| formula | space group | theory | remark | result |
|---|---|---|---|---|
| Br6 Cs2 Ir1 Li1 | #164 | r2SCAN | doubtful | electron effective mass m* 1.22 m0 |
| Au2 Cu1 P1 S4 | #82 | PBEsol | without LO-TO splitting | highest optical phonon frequency at Γ 432 cm-1 |